First-principles data

reduced-density amorphous InGaZnO4 (ρ = 5.24 g cm⁻³), O atom (bonded to 1 In, 1 Ga and 1 Zn; 3.88 Å from the defect) at an O vacancy holding one H (charge +1; as H on metal; the missing O was bonded to 1 In, 1 Ga and 1 Zn; nearest metals Zn at 1.8 Å, In at 2.0 Å, Ga at 2.8 Å, Zn at 3.0 Å and Zn at 3.3 Å) by HSE06 on r2SCAN geometries (remark: such values missed their lab check; a learned potential made the glass; the structure isn't a minimum in HSE06) → ¹⁷O QCC (C_Q) 5.01 MHz
amorphous In-Ga-Zn-O (In:Ga:Zn = 4:2:3), O atom (bonded to 2 In and 2 Zn at 1.96 to 2.21 Å), quenched sample no. 2, free of defects by LAK on r2SCAN geometries (remark: such values missed their lab check; a learned potential made the glass) → ¹⁷O QCC (C_Q) -2.78 MHz
amorphous In-Ga-Zn-O (In:Ga:Zn = 3:1:2), O atom (bonded to 3 In at 2.08 to 2.16 Å), quenched sample no. 1, free of defects by r2SCAN (remark: such values missed their lab check; a learned potential made the glass) → ¹⁷O QCC (C_Q) 4.21 MHz, EFG asymmetry parameter η 0.69
amorphous In2O3, O atom (bonded to 4 In; 3.05 Å from the defect) at an O vacancy holding two H (charge 0; as two H on metals; the missing O was bonded to 4 In; nearest metals In at 2.0 Å, In at 2.2 Å, In at 2.3 Å, In at 2.6 Å and In at 3.7 Å) by r2SCAN (remark: such values missed their lab check; a learned potential made the glass) → ¹⁷O QCC (C_Q) -2.10 MHz, EFG asymmetry parameter η 0.30